DFT results

Crystal; Case; Functional; Remark; Length of the newly formed C–H bond in the product [Å]
4H-SiC(0001):H (1 H per top Si); "etch step (*C)SiH3 → *CH + SiH2(g) (SiH2 leaving; once the site has reacted with 2 H2), 0.98 nm² surface cell"; r2SCAN+rVV10; "may include the relief of strain in an etched pit; on the hexagonally stacked one of this polytype's two terraces"; 1.08